When the removal of one surface atom as AgO(g) on initially bare Ag(100), after adsorbing 9.0 O per nm² (1.33 nm² cell) is calculated with r2SCAN+rVV10 (remark: not checked against measurements; a rebuilt layer, which a real surface needn't reach; an upper bound), the E_rem, lowest value among the sites found, any ligands sourced from the surface is 5.34 eV.
When the gas-phase oxidative addition of CH₄ to Ir(CH₂CHCH₂)(CO)₃ to form IrH(CH₂CHCH₂)(CH₃)(CO)₃ is calculated with ωB97X-D3(BJ), the Hirshfeld charge at the Ir center of the product is 0.12 e.
We ran rev-vdW-DF2 on a single hydrogen solute atom on a substitutional site 0.3 Å below the (101̄1) surface of ruthenium (H displaced to one side of the vacant site, energy includes forming the vacancy) (remark: metastable, as the impurity lies lower away from the site) and found that its height h of H above the top atoms of the bare surface is 0.59 angstrom, its off-center displacement of H is 2.28 angstrom, its H–Ru nearest-neighbour distance is 1.80 angstrom, its partial charge on H from Bader analysis is -0.24 e and its maximum relaxation distance of any host atom is 0.11 angstrom.
We ran r²SCAN on one oxygen atom introduced into the amorphous W₅₀Si₂₀N₃₀ structure (single supercell, highest TS on the easiest percolation path, d(W) = 1.90, 2.00, 2.08 Å) (remark: a learned potential made the glass) and found that its imaginary vibrational frequency of O in the fixed host, lowest of three modes is 128 cm-1, its O local vibrational mode (LVM) frequency (middle of three, fixed host) is 562 cm-1 and its highest of the three O vibrational frequencies with host atoms fixed is 783 cm-1.
We ran rev-vdW-DF2 on the loss of one H atom from adsorbed CH₃NN to the Pt(111) surface, leaving CH₂NN* and H* (remark: this method missed its lab check) and found that its forward barrier Ea,fwd, referenced to the adsorbed reactant is 1.10 eV.
When aqueous [TeO(C2H3O2)2(OH)3]⁻ (octahedral, singlet, ligand bound by 2 carboxyl O; ligand, in any protonation state: acetate) is calculated with ωB97M-V/SMD//B3LYP-D4 with no outer waters, the smallest Wiberg bond index for carboxy O atoms bound to Te is 0.38, the WBI_max for Te–O(carboxyl) is 0.40, the WBI(Te–O_oxo) is 0.98, the smallest Wiberg bond order among the Te–OH bonds is 0.60 and the largest Te–hydroxide Wiberg bond order is 0.64.
We ran r2SCAN on HSE06 geometries on Si on Zr's site next to Sr on Zr's site in monoclinic ZrO2 (P21/c) (charge -1, spin 1/2, about C1 symmetry, nucleus: Zr with 7 O at 2.08 to 2.27 Å, 2.27 Å from the atom with the most spin) (remark: this charge is never the stable one; the isotropic part is numerically unsure by about 3 MHz; the isotropic part lacks core polarization; in a test radical the isotropic part was over 25% off the all-electron value) and found that its isotropic ⁹¹Zr HFCC is 9.78 MHz.
We ran ωB97M-V//ωB97X-D3(BJ) on gaseous SiCl3(hfac) (name: trichloro(hexafluoroacetylacetonato)silane) (remark: not checked against measurements) and found that its IP_vert is 10.78 eV, its AIE is 10.10 eV, its electron affinity (vertical) is 1.36 eV, its AEA is 2.83 eV and its vertical detachment energy (VDE) of the anion is 3.72 eV.
We ran harmonic transition-state theory on rev-vdW-DF2 on CH₃CH₂OH* → CH₃CHOH* + H* on Ir(111) at a MeCp precoverage of 1.9 nm⁻² (1.61 nm² of surface per periodic cell) (remark: this method missed its lab check on clean surfaces' barriers) and found that its log10 kf(200 °C) in s⁻¹ is 7.2, its log10 kf(300 °C) in s⁻¹ is 8.2, its log10 kf(400 °C) in s⁻¹ is 8.9 and its log10 kb (s⁻¹ per site, unit coverages) at 300 °C is 6.6.
When the band of the bend of OH bonded to La and Si (one mode per cell) at the reacting site after the step La-O-H* + Hf(NMe2)4 → La-O-Hf(NMe2)3* + HNMe2 (earlier: LaCp3 binds at O-H and loses Cp as CpH, then H2O replaces the grafted group's Cp with OH, releasing CpH (twice)) on hydroxylated (101) face of α-cristobalite SiO₂ with 4.9 OH nm⁻² present as single silanols (cell covering 1.6 square nanometres) is calculated with rev-vdW-DF2 (remark: such values missed their lab check in r2SCAN+rVV10; other bonds also changed, which the equation doesn't show; the product may have lower forms), the vibrational frequency in the harmonic approximation is 995 cm-1.
We ran HSE06 on r2SCAN geometries on an O atom (bonded to 2 In and 2 Zn at 1.97 to 2.34 Å) in amorphous indium-zinc oxide (1:2 In:Zn) (defect-free quenched configuration #7) (remark: such values missed their lab check; a learned potential made the glass; the sign means little, as η is near 1) and found that its C_Q(¹⁷O) is 2.25 MHz.
When an intermediate of the gas-phase ligand exchange Rh(EtCp)(cod) + Al(CH3)3 → Rh(CH3)(cod) + Al(EtCp)(CH3)2 (singlet, with both the old and the new bonds; cod: 1,5-cyclooctadiene) is calculated with PW6B95-D3(BJ)//ωB97X-D3(BJ) (remark: not checked against measurements), the H_rel (298 K, separated reactants as zero) is 14.0 kJ/mol.
When the second transition state in the aqueous oxidation of the Si-H bond of Si(SiH3)(OH)2-H (a cluster model of silicon) by H2SO5 (3 further explicit waters, etchant at 1 mol/L, its parts already together, multistep oxidation; at this point: H-O forms, Si-H breaks, O-O breaks and 2 H transfers) is calculated with B3LYP-D4/C-PCM, the length of the Si–H bond to the leaving group is 1.570 angstrom and the magnitude of the imaginary wavenumber is 584 cm-1.
When the reaction GeH4(g) → GeH3* + H* (dissociative adsorption; GeH3 goes to the N atom and H to the Al atom) at two bonded surface atoms (bare Al and bare N) on clean AlN(10-10) (1.23 nm² cell) is calculated with ωB97M-V//r2SCAN+rVV10 (remark: r2SCAN+rVV10 missed its lab check on barriers), the activation barrier from the adsorbed state is 0.36 eV, the ETS relative to separated reactants is -0.21 eV and the reverse activation energy is 1.87 eV.
We ran RPBE//r2SCAN+rVV10 on the reaction SiH3(NiPr2) → SiH3* + NiPr2* (dissociative adsorption) on monoclinic HfO₂(1̄11), bare (calculated in a cell of 1.31 square nanometers) (remark: not checked against measurements) and found that its ΔE_ads of the pre-reaction complex (negative when bound) is 0.96 eV, its reaction energy ΔEr with respect to the isolated reactants is 0.86 eV and its reaction energy from the separated reactants to the product, at the best site found is 0.39 eV.
We ran HSE06 on a-HfO₂/a-Al₂O₃ interface with a nearby oxygen vacancy (1.9 Å into the a-Al₂O₃ from interface 1) (remark: one site in one model; shallow levels aren't counted; a lower structure may be missing) and found that its equilibrium trap charge state with EF at Ev of a-HfO₂ is 2 e and its q at EF = E_CBM of amorphous HfO₂ is 0.00 e.